{"compound": "Hf2PtS6", "space_group": "P-3m1", "system": "neutral Hf-on-Pt antisite, 36-atom cell, from the pure elements", "method": "GGA-PBEsol", "remark": "doubtful: it includes the strain energy of another functional's geometry", "defect formation enthalpy ΔHf [eV]": -2.6}
{"compound": "Ti3V3C5N", "space_group": "P4/mmm", "system": "neutral C vacancy (site 1 of 3), 48-atom cell, from the pure elements", "method": "r²SCAN+D3(BJ)-ATM", "remark": "doubtful: it includes the strain energy of another functional's geometry", "defect formation enthalpy ΔHf [eV]": 0.4}
{"compound": "Ti2Ta2Co", "space_group": "I4/mmm", "system": "neutral Co on the Ta site (Co_{Ta}), 25-atom cell, from the pure elements", "method": "r²SCAN", "remark": "doubtful", "defect formation enthalpy ΔHf [eV]": -0.6}
{"compound": "Ti2GaC", "space_group": "R-3m", "system": "neutral Ti-on-Ga antisite, 28-atom cell, from the pure elements", "method": "BEEF-vdW", "remark": "doubtful: it includes the strain energy of another functional's geometry", "defect formation enthalpy ΔHf [eV]": 1.5}
{"compound": "Cu2InAlS2Se2", "space_group": "C2", "system": "neutral Al vacancy, 32-atom cell, from the pure elements", "method": "MACE-MPA-0+D3(BJ) (machine-learned potential)", "defect formation enthalpy ΔHf [eV]": 3.1}
{"compound": "Rb2P3", "space_group": "Fmmm", "system": "neutral vacancy on the P sublattice (V_{P}) (site 1 of 2), 30-atom cell, P-rich", "method": "r²SCAN", "defect formation enthalpy ΔHf [eV]": 1.5}
{"compound": "NbCoAl", "space_group": "Amm2", "system": "neutral Al on the Co site (Al_{Co}) (site 2 of 3), 36-atom cell, from the pure elements", "method": "r²SCAN", "defect formation enthalpy ΔHf [eV]": 0.0}
{"compound": "GeSi3", "space_group": "Pmmn", "system": "neutral Si vacancy (next to 1 Ge and 3 Si), 32-atom cell, Si-rich", "method": "GGA-PBEsol", "defect formation enthalpy ΔHf [eV]": 3.4}
{"compound": "BaMgAu", "space_group": "P31m", "system": "neutral Mg-on-Ba antisite, 27-atom cell, from the pure elements", "method": "MACE-MPA-0 (machine-learned potential)", "defect formation enthalpy ΔHf [eV]": 0.7}
{"compound": "TiV2MoO10", "space_group": "P4", "system": "neutral vacancy on the O sublattice (v_{O}) (next to 1 Mo), 28-atom cell, from the pure elements", "method": "DFT-LDA", "remark": "doubtful: it includes the strain energy of another functional's geometry", "defect formation enthalpy ΔHf [eV]": 4.4}
{"compound": "Sr3GeO5", "space_group": "P-43m", "system": "neutral native O interstitial (O_{i}), 36-atom cell, from the pure elements", "method": "GGA-PBEsol", "defect formation enthalpy ΔHf [eV]": -0.3}
{"compound": "Mo4C3Si", "space_group": "Pmm2", "system": "neutral N interstitial, 32-atom cell, from the pure elements", "method": "r²SCAN+SOC", "remark": "doubtful: it includes the strain energy of another functional's geometry", "defect formation enthalpy ΔHf [eV]": 1.7}